Computed values

[HSE06 on r²SCAN geometries] low-density amorphous InGaZnO₄ (5.53 g/cm³), In atom (neighbours O at 2.11, 2.17, 2.18 and 2.27 Å; H at 1.81 Å; nearest metal Zn at 3.00 Å; 1.81 Å from the defect) at an O vacancy holding two H (charge 0; as two H on metals; the missing O was bonded to 4 In; nearest metals In at 2.1 Å, In at 2.3 Å, In at 2.3 Å, In at 2.5 Å and Zn at 3.5 Å) (remark: such values missed their lab check, which had only other elements; a learned potential made the glass; the structure isn't a minimum in HSE06): quadrupole coupling C_Q of ¹¹⁵In = 111 MHz, field-gradient asymmetry η = 0.82
[LAK on r²SCAN geometries] amorphous In-Ga-Zn oxide (In:Ga:Zn = 10:1:1), In atom (bonded to 6 O; to 5 O without the defect; 2.76 Å from the defect) at interstitial H (charge -1; as a hydroxyl; nearest metals In at 2.5 Å, In at 2.6 Å, In at 2.8 Å, In at 2.8 Å and Zn at 3.4 Å) (remark: such values missed their lab check, which had only other elements; a learned potential made the glass; it may ionize in a larger cell; metals trap two of the electrons, and in HSE06 such forms are almost never as stable as charge +1; the sign means little, as η is near 1): quadrupole coupling C_Q of ¹¹⁵In = 153 MHz
[LAK on r²SCAN geometries] amorphous indium-gallium oxide (3:1 In:Ga), In atom (bonded to 5 O; 3.75 Å from the defect) at an O vacancy holding one H (charge -1; as H on metal; the missing O was bonded to 3 In and 1 Ga; nearest metals In at 2.0 Å, Ga at 2.1 Å, In at 2.5 Å, In at 3.3 Å and In at 3.6 Å) (remark: such values missed their lab check, which had only other elements; a learned potential made the glass; it may ionize in a larger cell; metals trap two of the electrons, and in HSE06 such forms are almost never as stable as charge +1; includes a lasting rearrangement of the glass): quadrupole coupling C_Q of ¹¹⁵In = 76 MHz
[LAK on r²SCAN geometries] amorphous mixed oxide of indium, gallium and zinc in the atomic proportions 5:1:3, In atom (bonded to 5 O at 2.07 to 2.31 Å), quenched sample no. 2, free of defects (remark: such values missed their lab check, which had only other elements; a learned potential made the glass): quadrupole coupling C_Q of ¹¹⁵In = -166 MHz
[HSE06 on r²SCAN geometries] amorphous indium-zinc oxide (1:1 In:Zn), In atom (bonded to 6 O; 3.40 Å from the defect) at an O vacancy (charge 0; the missing O was bonded to 1 In and 3 Zn; nearest metals In at 1.5 Å, Zn at 1.7 Å, Zn at 2.4 Å, Zn at 2.4 Å and In at 3.4 Å) (remark: such values missed their lab check, which had only other elements; a learned potential made the glass): quadrupole coupling C_Q of ¹¹⁵In = 255 MHz
[r²SCAN with semicore states] amorphous In-Ga-Zn oxide (In:Ga:Zn = 2:1:1), In atom (bonded to 5 O at 2.04 to 2.17 Å), defect-free, quenched sample 2 (remark: such values missed their lab check, which had only other elements; a learned potential made the glass): quadrupole coupling C_Q of ¹¹⁵In = 249 MHz
[HSE06 on r²SCAN geometries] amorphous mixed oxide of indium, gallium and zinc in the atomic proportions 2:2:1, In atom (bonded to 6 O at 2.08 to 2.35 Å), quenched sample no. 2, free of defects (remark: such values missed their lab check, which had only other elements; a learned potential made the glass; the sign means little, as η is near 1): quadrupole coupling C_Q of ¹¹⁵In = -196 MHz
[HSE06 on r²SCAN geometries] amorphous-phase In₂O₃, In atom (bonded to 6 O; 3.78 Å from the defect) at an O vacancy holding two H (charge +2; as one H on metal and a hydroxyl; the missing O was bonded to 4 In; nearest metals In at 2.0 Å, In at 2.1 Å, In at 2.7 Å, In at 2.8 Å and In at 3.8 Å) (remark: such values missed their lab check, which had only other elements; a learned potential made the glass): quadrupole coupling C_Q of ¹¹⁵In = 162 MHz
[r2SCAN] amorphous mixed oxide of indium, gallium and zinc in the atomic proportions 1:2:1, In atom (neighbours O at 2.07, 2.12, 2.21, 2.23, 2.24 and 2.40 Å; nearest metal Ga at 3.03 Å; 2.66 Å from the defect) at interstitial H (charge +1; as a hydroxyl; nearest metals In at 2.7 Å, Ga at 2.9 Å, In at 2.9 Å, Ga at 3.2 Å and Ga at 3.3 Å) (remark: such values missed their lab check, which had only other elements; a learned potential made the glass; includes a lasting rearrangement of the glass; the sign means little, as η is near 1): quadrupole coupling C_Q of ¹¹⁵In = 173 MHz, field-gradient asymmetry η = 0.89
[LAK on r²SCAN geometries] amorphous In-Ga-Zn oxide (In:Ga:Zn = 4:2:3), In atom (bonded to 5 O; 2.81 Å from the defect) at interstitial H (charge +1; as a hydroxyl; nearest metals Zn at 2.4 Å, In at 2.4 Å, In at 2.7 Å, In at 2.8 Å and In at 3.0 Å) (remark: such values missed their lab check, which had only other elements; a learned potential made the glass): quadrupole coupling C_Q of ¹¹⁵In = -245 MHz
[r²SCAN with semicore states] amorphous In-Ga-Zn oxide (In:Ga:Zn = 1:3:6), In atom (bonded to 5 O at 2.05 to 2.35 Å), defect-free, quenched sample 1 (remark: such values missed their lab check, which had only other elements; a learned potential made the glass): quadrupole coupling C_Q of ¹¹⁵In = 259 MHz
[r2SCAN] amorphous mixed oxide of indium, gallium and zinc in the atomic proportions 5:1:6, In atom (bonded to 5 O; 3.62 Å from the defect) at an O vacancy holding one H (charge -1; as H on metal; the missing O was bonded to 1 In, 1 Ga and 2 Zn; nearest metals Zn at 2.0 Å, In at 2.1 Å, Zn at 2.3 Å, Ga at 2.4 Å and Zn at 2.9 Å) (remark: such values missed their lab check, which had only other elements; a learned potential made the glass; it may ionize in a larger cell; metals trap two of the electrons, and in HSE06 such forms are almost never as stable as charge +1): quadrupole coupling C_Q of ¹¹⁵In = 87 MHz, field-gradient asymmetry η = 0.43
[r2SCAN] amorphous mixed oxide of indium, gallium and zinc in the atomic proportions 3:1:2, In atom (bonded to 5 O; to 6 O without the defect; 2.35 Å from the defect) at an O vacancy (charge 0; the missing O was bonded to 2 In and 1 Ga; nearest metals In at 1.7 Å, In at 2.3 Å, Ga at 2.4 Å, Ga at 3.1 Å and Zn at 3.5 Å) (remark: such values missed their lab check, which had only other elements; a learned potential made the glass; it may ionize in a larger cell): quadrupole coupling C_Q of ¹¹⁵In = -268 MHz, field-gradient asymmetry η = 0.53
[HSE06 on r²SCAN geometries] amorphous mixed oxide of indium, gallium and zinc in the atomic proportions 3:1:1, In atom (bonded to 6 O at 2.11 to 2.26 Å), quenched sample no. 2, free of defects (remark: such values missed their lab check, which had only other elements; a learned potential made the glass): quadrupole coupling C_Q of ¹¹⁵In = 198 MHz